Computed values

A Mg interstitial defect in GaAlSbAs (R3m) was studied in a hydrogen-like model (on r2SCAN's band mass) (remark: a hydrogen-like estimate), where its donor ionization energy ΔE_D from the conduction band edge equals 0.01 eV and its depth ΔE of the deepest defect level from the closer of E_c and E_v equals 0.04 eV.
Ru incorporated on the Ti sublattice in β-aluminum titanate (Cmcm) was studied in r2SCAN, against HSE06's band edges, where its donor ionization energy ΔE_D from the conduction band edge equals 2.41 eV, its acceptor transition level relative to the valence band maximum equals 3.40 eV and its depth ΔE of the deepest defect level from the closer of E_c and E_v equals 2.34 eV.
Within r2SCAN, against HSE06's band edges, interstitial K in BeCN2 (I-4m2) is found to have a donor ionization energy ΔE_D from the conduction band edge of 2.10 eV, a depth ΔE of the deepest defect level from the closer of E_c and E_v of 2.10 eV and an acceptor transition level relative to the valence band maximum of 2.90 eV.
Within r2SCAN, against HSE06's band edges, interstitial Na in Bi2Mo3O12 (P21/c) is found to have a donor ionization energy ΔE_D from the conduction band edge of 0.74 eV and a depth ΔE of the deepest defect level from the closer of E_c and E_v of 0.74 eV.
Within r2SCAN, against HSE06's band edges, Pd on Ti's site in TiSnO4 (Cmmm) is found to have a donor ionization energy ΔE_D from the conduction band edge of 2.79 eV, an acceptor transition level relative to the valence band maximum of 2.43 eV and a depth ΔE of the deepest defect level from the closer of E_c and E_v of 0.98 eV.
Within r2SCAN, against HSE06's band edges, Fe on Ti's site in Ti2Sn3O10 (Cmm2) is found to have a donor ionization energy ΔE_D from the conduction band edge of 2.39 eV, an acceptor transition level relative to the valence band maximum of 1.33 eV and a depth ΔE of the deepest defect level from the closer of E_c and E_v of 1.33 eV.
A Cu interstitial defect in HfTiO4 (hafnium titanate) (P-1) was studied in r2SCAN, against HSE06's band edges, where its donor ionization energy ΔE_D from the conduction band edge equals 0.86 eV and its depth ΔE of the deepest defect level from the closer of E_c and E_v equals 2.37 eV.
Sc on Ti's site in TiV2O7 (Pa-3) was studied in r2SCAN, against HSE06's band edges, where its donor ionization energy ΔE_D from the conduction band edge equals 2.54 eV, its acceptor transition level relative to the valence band maximum equals 0.89 eV, its depth ΔE of the deepest defect level from the closer of E_c and E_v equals 0.89 eV, its defect emission peak energy equals 2.13 eV and its classical carrier capture barrier ΔE_b equals 1.46 eV.
V on Al's site in Na3Ca3AlP4 (P63mc) was studied in r2SCAN, against HSE06's band edges, where its donor ionization energy ΔE_D from the conduction band edge equals 0.87 eV, its acceptor transition level relative to the valence band maximum equals 1.87 eV and its depth ΔE of the deepest defect level from the closer of E_c and E_v equals 0.87 eV.
Within r2SCAN, against HSE06's band edges, a Ni interstitial defect in GeO (germanium monoxide) (P212121) is found to have a donor ionization energy ΔE_D from the conduction band edge of 1.14 eV and a depth ΔE of the deepest defect level from the closer of E_c and E_v of 0.50 eV.
Within r2SCAN, against HSE06's band edges, F incorporated on the O sublattice in Te2O5 (ditellurium pentoxide) (P21) is found to have a donor ionization energy ΔE_D from the conduction band edge of 0.50 eV, an acceptor transition level relative to the valence band maximum of 2.66 eV and a depth ΔE of the deepest defect level from the closer of E_c and E_v of 0.50 eV.
Within r2SCAN, against HSE06's band edges, N incorporated on the Si sublattice in 4H-silicon carbide is found to have a donor ionization energy ΔE_D from the conduction band edge of 1.31 eV, an acceptor transition level relative to the valence band maximum of 2.36 eV and a depth ΔE of the deepest defect level from the closer of E_c and E_v of 1.31 eV.
Within a hydrogen-like model (on r2SCAN+rVV10's band mass), a Mg interstitial defect in HgCd3S4 (P-43m) (remark: a hydrogen-like estimate) is found to have a donor ionization energy ΔE_D from the conduction band edge of 0.01 eV and a depth ΔE of the deepest defect level from the closer of E_c and E_v of 0.06 eV.
Within r2SCAN, against HSE06's band edges, a Na interstitial defect in corundum-type Mg4Ta2O9 is found to have a donor ionization energy ΔE_D from the conduction band edge of 1.03 eV and a depth ΔE of the deepest defect level from the closer of E_c and E_v of 1.03 eV.
Within r2SCAN, against HSE06's band edges, Fe incorporated on the Ti sublattice in PX-phase lead titanate is found to have a donor ionization energy ΔE_D from the conduction band edge of 2.50 eV and an acceptor transition level relative to the valence band maximum of 1.15 eV.
Within a hydrogen-like model (on r2SCAN+rVV10's band mass), interstitial Ag in MgCd2Te3 (Cc) (remark: a hydrogen-like estimate) is found to have a donor ionization energy ΔE_D from the conduction band edge of 0.02 eV and a depth ΔE of the deepest defect level from the closer of E_c and E_v of 0.02 eV.
Within r2SCAN, against HSE06's band edges, As incorporated on the Cd sublattice in Cd3BeS4 (I-42m) is found to have a donor ionization energy ΔE_D from the conduction band edge of 1.10 eV, an acceptor transition level relative to the valence band maximum of 2.36 eV and a depth ΔE of the deepest defect level from the closer of E_c and E_v of 1.10 eV.
Within r2SCAN, against HSE06's band edges, an Au interstitial defect in MgHgSi2P4 (I-4) is found to have a donor ionization energy ΔE_D from the conduction band edge of 0.18 eV, an acceptor transition level relative to the valence band maximum of 2.02 eV and a depth ΔE of the deepest defect level from the closer of E_c and E_v of 0.18 eV.
Within r2SCAN, against HSE06's band edges, interstitial Ag in Zn2TiO4 (Imma) is found to have a donor ionization energy ΔE_D from the conduction band edge of 0.35 eV and a depth ΔE of the deepest defect level from the closer of E_c and E_v of 0.75 eV.
Interstitial N in PdSe (P42/mbc) was studied in r2SCAN, against HSE06's band edges, where its donor ionization energy ΔE_D from the conduction band edge equals 0.49 eV, its acceptor transition level relative to the valence band maximum equals 0.88 eV and its depth ΔE of the deepest defect level from the closer of E_c and E_v equals 0.43 eV.
Within r2SCAN, against HSE06's band edges, a Li interstitial defect in CaZnSi3O8 (P-1) is found to have a donor ionization energy ΔE_D from the conduction band edge of 1.25 eV and a depth ΔE of the deepest defect level from the closer of E_c and E_v of 1.25 eV.
An Ag interstitial defect in In6MoO12 (R-3) was studied in r2SCAN, against HSE06's band edges, where its donor ionization energy ΔE_D from the conduction band edge equals 0.35 eV and its depth ΔE of the deepest defect level from the closer of E_c and E_v equals 1.52 eV.
A F interstitial defect in beta-gallium oxide was studied in r2SCAN, against HSE06's band edges, where its donor ionization energy ΔE_D from the conduction band edge equals 2.38 eV, its acceptor transition level relative to the valence band maximum equals 1.80 eV and its depth ΔE of the deepest defect level from the closer of E_c and E_v equals 1.80 eV.
Ti incorporated on the Cu sublattice in Cu2HgGeTeS3 (Cm) was studied in r2SCAN, against HSE06's band edges, where its donor ionization energy ΔE_D from the conduction band edge equals 0.01 eV and its depth ΔE of the deepest defect level from the closer of E_c and E_v equals 0.11 eV.
Within r2SCAN+rVV10, against HSE06's band edges, Co incorporated on the Si sublattice in Ag2CdSiSe3S (Cm) is found to have a donor ionization energy ΔE_D from the conduction band edge of 1.48 eV, an acceptor transition level relative to the valence band maximum of 0.55 eV, a depth ΔE of the deepest defect level from the closer of E_c and E_v of 0.55 eV, a defect emission peak energy of 0.86 eV and a classical carrier capture barrier ΔE_b of 1.72 eV.
Interstitial Na in CdBe2Se3 (Fdd2) was studied in r2SCAN, against HSE06's band edges, where its donor ionization energy ΔE_D from the conduction band edge equals 0.54 eV, its acceptor transition level relative to the valence band maximum equals 3.00 eV and its depth ΔE of the deepest defect level from the closer of E_c and E_v equals 0.54 eV.
Within r2SCAN, against HSE06's band edges, Mn incorporated on the Y sublattice in YAl3N4 (Cm) is found to have a donor ionization energy ΔE_D from the conduction band edge of 1.93 eV, an acceptor transition level relative to the valence band maximum of 2.44 eV and a depth ΔE of the deepest defect level from the closer of E_c and E_v of 1.78 eV.
Within r2SCAN, against HSE06's band edges, Ca incorporated on the Y sublattice in YWN3 (C2/c) is found to have a donor ionization energy ΔE_D from the conduction band edge of 2.76 eV, a depth ΔE of the deepest defect level from the closer of E_c and E_v of 0.62 eV and an E_A − E_V of the dopant of 0.62 eV.
A C interstitial defect in Ca3MoO6 (R-3) was studied in r2SCAN, against HSE06's band edges, where its donor ionization energy ΔE_D from the conduction band edge equals 0.50 eV and its depth ΔE of the deepest defect level from the closer of E_c and E_v equals 1.29 eV.
Within r2SCAN+rVV10, against HSE06's band edges, Co incorporated on the In sublattice in BaIn2Se4 (Fddd) is found to have a donor ionization energy ΔE_D from the conduction band edge of 2.38 eV, an acceptor transition level relative to the valence band maximum of 1.24 eV and a depth ΔE of the deepest defect level from the closer of E_c and E_v of 1.24 eV.
Within a hydrogen-like model (on r2SCAN+rVV10's band mass), interstitial Cl in TiS2 (R-3m) (remark: a hydrogen-like estimate) is found to have a donor ionization energy ΔE_D from the conduction band edge of 0.00 eV and a depth ΔE of the deepest defect level from the closer of E_c and E_v of 0.00 eV.
Within r2SCAN+rVV10, against HSE06's band edges, Ni on Ag's site in Ag2HgSiTe4 (I-42m) is found to have a donor ionization energy ΔE_D from the conduction band edge of 0.36 eV, a depth ΔE of the deepest defect level from the closer of E_c and E_v of 0.31 eV, a defect emission peak energy of 0.24 eV and a classical carrier capture barrier ΔE_b of 0.11 eV.